Compound & Symmetry & Case & Method & Result \\
\hline
tetragonal CsO2 & I4/mmm & -3.6% biaxial strain in the (001) plane & PET-OMAD-S (machine-learned potential) & energy relative to the unstrained cell 12.30 meV/atom; mean in-plane stress, positive in tension -2.769 GPa \\
tetragonal Mo5W & P4/mmm, No. 123 & -2.4% uniaxial strain along [001], other dimensions held & MACE-MPA-0 (machine-learned potential) & energy relative to the unstrained cell 16.01 meV/atom; uniaxial stress, positive in tension -13.83 GPa \\
ZrGe2SiO8 & Cmmm & -0.8% biaxial strain in the (001) plane & PET-MAD-S 1.6+D3(BJ) (machine-learned potential) & energy relative to the unstrained cell 1.591 meV/atom; mean in-plane stress, positive in tension -3.365 GPa \\
monoclinic TiZrSe4 & P2/m, No. 10 & +0.75% biaxial strain in the (100) plane & r2SCAN+D3(BJ) & energy relative to the unstrained cell 0.989 meV/atom; mean in-plane stress, positive in tension 1.028 GPa \\